DFT results

* antipolar orthorhombic (Pbca) ZrO2 where Ca occupies 3.12% of the cation sites and the O sublattice has 1.56% compensating and 3.12% uncompensated vacancies, 0 GPa, Zr31CaO61 quasirandom supercell, single configuration: r2SCAN+rVV10 ECN(Ca) 6.0, average bond distance of Ca to its bonded neighbors 2.304 Å, ECN(Zr) 6.5, average bond distance of Zr to its bonded neighbors 2.143 Å, ECN(O) 3.4, average bond distance of O to its bonded neighbors 2.144 Å
* antipolar orthorhombic (Pbca) HfO2 where Ca occupies 3.12% of the cation sites and the O sublattice has 1.56% compensating and 3.12% uncompensated vacancies, 0 GPa, Hf31CaO61 quasirandom supercell, single configuration: r2SCAN+rVV10 ECN(Ca) 6.0, average bond distance of Ca to its bonded neighbors 2.296 Å, ECN(Hf) 6.5, average bond distance of Hf to its bonded neighbors 2.127 Å, ECN(O) 3.4, average bond distance of O to its bonded neighbors 2.129 Å
* (001)-oriented BaTiO3/CaTiO3 perovskite superlattice, 1 and 1 cation planes in turn, stress-free, space group Pmm2: r2SCAN+rVV10 (remark: not checked against measurements) effective co-ordination number of calcium 8.7, maximum Ca displacement from the ideal position 0.41 Å, average length of the bonds to titanium 1.930 Å, shortest bond distance involving titanium 1.816 Å, effective co-ordination number of titanium 5.3, maximum Ti displacement from the ideal position 0.21 Å